Calculated properties

## Li3Sc2PuS6 (lithium scandium plutonium sulfide) (space group C2/m, monoclinic)
r²SCAN results
magnitude of ms(Pu) with SOC: 4.48 Bohr magnetons

## Hf3AlB4 (hafnium aluminum boride) (space group Pmmm, orthorhombic)
r²SCAN results
volume-normalized absorption cross section of a small nanosphere in water (400–700 nm): 12 μm²/μm³
volume-normalized absorption cross section of a small nanosphere in water (700–1350 nm): 5.3 μm²/μm³

## Mn3O(PO4)3 (space group P21/m)
r2SCAN+U results
NN P–O separation: 1.50 Å
NN Mn–O separation: 1.85 Å

## ordered SnSb0.5As0.5 (space group R3m, rhombohedral)
r2SCAN+rVV10 results
Re(ε) at 633 nm: -20
imaginary permittivity ε″ at 633 nm: 37

## Ti-Pd-Cu compound TiPd2Cu (space group P4/mmm, tetragonal)
r²SCAN results
Re(ε) at 633 nm: 4.7
imaginary permittivity ε″ at 633 nm: 27

## C19H16N2O (space group P-1, triclinic)
r2SCAN+rVV10 results
electron effective mass mn* (density of states): 8.2 mₑ
CB effective density of states at 300 K: 5.9e+20 per cm³
gap to the next-higher conduction band: 0.00 eV
hole effective mass mh*: 6.2 mₑ
mh* (DOS): 7.4 mₑ
hole effective density of states (Nv) at 300 K: 5.1e+20 per cm³

## Ba6MgCu2 (space group Immm)
r²SCAN results
atomic volume: 44 Å^3/atom

## GaMo3Te3 (gallium molybdenum telluride) (space group P63/m, hexagonal)
r2SCAN+rVV10 results
Fermi-level density of states g(EF) in the presence of SOC: 0.07 per eV per atom